DFT results

crystal	space group	case	method	remark	result
HgCrO4	Cmcm	electrons	r2SCAN + spin-orbit coupling	-	Seebeck coefficient at 300 K (doping 1e+18 per cm³) -601 μV/K; Seebeck coefficient at 300 K (doping 1e+19 per cm³) -403 μV/K; Seebeck coefficient at 300 K (doping 1e+20 per cm³) -210 μV/K; Seebeck coefficient at 300 K (doping 1e+21 per cm³) -62 μV/K
Yb4Mg4Fe3H22	P-43m	electrons	r2SCAN + spin-orbit coupling	The undoped crystal's own electrons and holes change the coefficient by 10 μV/K or more up to 10²¹ per cm³ at 300 K, up to 10²¹ at 600 K and up to 10²¹ at 900 K, and the second set's often at heavier doping and lower temperature too. Those values hang on the gap, and on giving electrons and holes the same relaxation time. r2SCAN can close a real gap. HSE06 gives these bands a gap of 1.35 eV	Seebeck coefficient at 300 K (doping 1e+18 per cm³) -102 μV/K; Seebeck coefficient at 300 K (doping 1e+19 per cm³) -102 μV/K; Seebeck coefficient at 300 K (doping 1e+20 per cm³) -100 μV/K; Seebeck coefficient at 300 K (doping 1e+21 per cm³) -79 μV/K
TbIrSi₃	I4mm	mobile holes (h⁺)	HSE06	-	Seebeck coefficient at 300 K (doping 1e+18 per cm³) 3 μV/K; Seebeck coefficient at 300 K (doping 1e+19 per cm³) 3 μV/K; Seebeck coefficient at 300 K (doping 1e+20 per cm³) 3 μV/K; Seebeck coefficient at 300 K (doping 1e+21 per cm³) 2 μV/K
Zn₄O₃S	I4̄2m	CB electrons	r2SCAN + spin-orbit coupling	-	Seebeck coefficient at 300 K (doping 1e+18 per cm³) -278 μV/K; Seebeck coefficient at 300 K (doping 1e+19 per cm³) -111 μV/K; Seebeck coefficient at 300 K (doping 1e+20 per cm³) -30 μV/K
rock salt LaSb	-	mobile holes (h⁺)	r2SCAN + spin-orbit coupling	The undoped crystal's own electrons and holes change the coefficient by 10 μV/K or more up to 10²⁰ per cm³ at 300 K, up to 10²⁰ at 600 K and up to 10²⁰ at 900 K, and the second set's often at heavier doping and lower temperature too. Those values, of which some even have their sign reversed, hang on the overlap, and on giving electrons and holes the same relaxation time. r2SCAN can close a real gap. HSE06 gives these bands no gap	Seebeck coefficient at 300 K (doping 1e+18 per cm³) -14 μV/K; Seebeck coefficient at 300 K (doping 1e+19 per cm³) -14 μV/K; Seebeck coefficient at 300 K (doping 1e+20 per cm³) -8 μV/K; Seebeck coefficient at 300 K (doping 1e+21 per cm³) 40 μV/K
InVO₄	Cmcm	CB electrons	HSE06 + spin-orbit coupling	-	Seebeck coefficient at 300 K (doping 1e+18 per cm³) -663 μV/K; Seebeck coefficient at 300 K (doping 1e+19 per cm³) -465 μV/K; Seebeck coefficient at 300 K (doping 1e+20 per cm³) -269 μV/K; Seebeck coefficient at 300 K (doping 1e+21 per cm³) -98 μV/K
Pd₃V₂S₈	P3̄m1	mobile holes (h⁺)	HSE06 + spin-orbit coupling	-	Seebeck coefficient at 300 K (doping 1e+18 per cm³) 636 μV/K; Seebeck coefficient at 300 K (doping 1e+19 per cm³) 438 μV/K; Seebeck coefficient at 300 K (doping 1e+20 per cm³) 244 μV/K; Seebeck coefficient at 300 K (doping 1e+21 per cm³) 77 μV/K
Cd₄TeSe₃	P4̄3m	mobile holes (h⁺)	HSE06 + spin-orbit coupling	-	Seebeck coefficient at 300 K (doping 1e+18 per cm³) 492 μV/K; Seebeck coefficient at 300 K (doping 1e+19 per cm³) 296 μV/K; Seebeck coefficient at 300 K (doping 1e+20 per cm³) 125 μV/K; Seebeck coefficient at 300 K (doping 1e+21 per cm³) 38 μV/K
MgAl₂Te₃Se	P1	CB electrons	r2SCAN + spin-orbit coupling	-	Seebeck coefficient at 300 K (doping 1e+18 per cm³) -405 μV/K; Seebeck coefficient at 300 K (doping 1e+19 per cm³) -218 μV/K; Seebeck coefficient at 300 K (doping 1e+20 per cm³) -102 μV/K; Seebeck coefficient at 300 K (doping 1e+21 per cm³) -46 μV/K
Rh2S3	Pbcn	electrons	r2SCAN + spin-orbit coupling	The undoped crystal's own electrons and holes change the coefficient by 10 μV/K or more up to 10¹⁹ per cm³ at 600 K and up to 10²⁰ at 900 K, and the second set's often at heavier doping and lower temperature too. Those values, of which some even have their sign reversed, hang on the gap, and on giving electrons and holes the same relaxation time. r2SCAN usually makes a gap too narrow. HSE06 gives these bands a gap of 1.15 eV	Seebeck coefficient at 300 K (doping 1e+18 per cm³) -575 μV/K; Seebeck coefficient at 300 K (doping 1e+19 per cm³) -378 μV/K; Seebeck coefficient at 300 K (doping 1e+20 per cm³) -195 μV/K; Seebeck coefficient at 300 K (doping 1e+21 per cm³) -111 μV/K
Ba2YO3F	P4/nmm	holes	r2SCAN + spin-orbit coupling	-	Seebeck coefficient at 300 K (doping 1e+18 per cm³) 604 μV/K; Seebeck coefficient at 300 K (doping 1e+19 per cm³) 407 μV/K; Seebeck coefficient at 300 K (doping 1e+20 per cm³) 220 μV/K; Seebeck coefficient at 300 K (doping 1e+21 per cm³) 95 μV/K
CaBiO₃	R3	mobile holes (h⁺)	r2SCAN + spin-orbit coupling	-	Seebeck coefficient at 300 K (doping 1e+18 per cm³) 694 μV/K; Seebeck coefficient at 300 K (doping 1e+19 per cm³) 495 μV/K; Seebeck coefficient at 300 K (doping 1e+20 per cm³) 298 μV/K; Seebeck coefficient at 300 K (doping 1e+21 per cm³) 112 μV/K